{"formula": "RbBS2O8", "sg": "P4/ncc", "xc": "r2SCAN", "nearest neighbours (S–O) [Å]": 1.43, "nearest neighbours (B–O) [Å]": 1.47, "nearest neighbours (Rb–O) [Å]": 2.90}
{"formula": "Sr2CuAu4Al3", "sg": "No. 115", "xc": "r2SCAN", "quadrupole coupling size (Cu) [MHz]": 13.6, "highest NQR line (Cu) [MHz]": 6.79}
{"formula": "Nd2MgGe2", "sg": "No. 127", "xc": "r2SCAN", "remark": "metallic, and in good metals electrons carry most of the heat", "electronic thermal conductivity by Wiedemann Franz at 300 K [W/(m K)]": 13, "bulk over shear modulus": 1.34, "longitudinal sound speed [km/s]": 4.76, "transverse sound speed [km/s]": 2.91, "mean sound speed [km/s]": 3.21, "Debye temperature [K]": 329, "minimum lattice thermal conductivity [W/(m K)]": 0.70}
{"formula": "ScCu8Ga3", "sg": "No. 156", "xc": "r2SCAN", "volume [Å³/atom]": 13}
{"formula": "Ba5Ho8Mn4O21", "sg": "I4/m", "xc": "r²SCAN+U", "electrons per atom (filled shells, O 2p)": 5.1, "band centre from the valence band top (filled shells, O 2p) [eV]": -3.38}
{"formula": "Nb3Ru5", "sg": "No. 65", "xc": "r2SCAN", "mean Bader basin volume (Nb) [Å³]": 12.5, "mean Bader basin volume (Ru) [Å³]": 16.8}
{"formula": "ZrNbCr", "sg": "Imma", "xc": "r2SCAN", "net moment [μB/atom]": 0.0}
{"formula": "CaLa2HfP4", "sg": "No. 10", "xc": "r2SCAN", "wavelength (dip in reflectance) [nm]": 450, "reflectance (dip in reflectance) [%]": 33}
{"formula": "Ni4Pt7Al", "sg": "P-1", "xc": "r2SCAN", "sizes of spin moments (with spin-orbit coupling, Ni) [μB]": 0.86, "net spin moment (with spin-orbit coupling) [μB per formula unit]": 4.72}
{"formula": "La3Cu11", "sg": "No. 71", "xc": "r2SCAN", "nearest neighbours (Cu–Cu) [Å]": 2.43, "nearest neighbours (La–Cu) [Å]": 2.89}
{"formula": "CuZn4Al", "sg": "No. 69", "xc": "r2SCAN", "mean Bader charge (Cu) [e]": -1.15, "mean Bader charge (Zn) [e]": -0.05, "mean Bader charge (Al) [e]": 1.36}
{"formula": "Ca3Ni4Zn4", "sg": "I-43m", "xc": "r2SCAN", "mean Bader charge (Ca) [e]": 1.35, "mean Bader charge (Ni) [e]": -0.58, "mean Bader charge (Zn) [e]": -0.43}
{"formula": "Ca2Pt4GeSb3", "sg": "No. 115", "xc": "r2SCAN", "colour CIELAB (L*)": 75, "colour CIELAB (a*)": 1, "colour CIELAB (b*)": 12, "colour CIELAB (C*)": 12}
{"formula": "Ag3RuCl8", "sg": "No. 166", "xc": "r2SCAN", "mean spins with what they induce (Ru) [μB]": 2.68}
{"formula": "NaCdZr2F11", "sg": "No. 12", "xc": "r2SCAN", "volume [Å³/atom]": 15}
{"formula": "Li2BaSiO4", "sg": "No. 185", "xc": "r2SCAN", "elastic constant (C11) [GPa]": 138, "elastic constant (C12) [GPa]": 58.6, "elastic constant (C13) [GPa]": 57.1, "elastic constant (C33) [GPa]": 116, "elastic constant (C44) [GPa]": 48.1}
{"formula": "C13H11N3O7", "sg": "No. 4", "xc": "r²SCAN+rVV10", "volume [Å³/atom]": 9}
{"formula": "Sc2NiS", "sg": "Cmcm", "xc": "r2SCAN", "interband ε2 (0.5 eV)": 65, "interband ε2 (0.75 eV)": 36, "interband ε2 (1 eV)": 19, "interband ε2 (1.25 eV)": 18, "interband ε2 (1.5 eV)": 19, "interband ε2 (2 eV)": 11}
{"formula": "Sc3Rh3GeAs2", "sg": "P-62m", "xc": "r2SCAN", "states at the Fermi level [per eV per atom]": 0.55}
{"formula": "AgZrTeO6", "sg": "No. 15", "xc": "r2SCAN", "elastic constant (C46) [GPa]": 1.2}
{"formula": "LaBSe3", "sg": "No. 14", "xc": "r2SCAN", "energy of formation [eV/atom]": -1.2}
{"formula": "Cs8ZrMo6O24", "sg": "No. 12", "xc": "r2SCAN", "computed least direct gap [eV]": 4.39}
{"formula": "MoPd3Pt4", "sg": "No. 139", "xc": "r2SCAN", "interband ε2 (0.5 eV)": 145, "interband ε2 (0.75 eV)": 105, "interband ε2 (1 eV)": 80, "interband ε2 (1.25 eV)": 68, "interband ε2 (1.5 eV)": 52, "interband ε2 (2 eV)": 26}
{"formula": "Sc5SnS4", "sg": "I4/m", "xc": "r2SCAN", "states at the Fermi level [per eV per atom]": 0.44}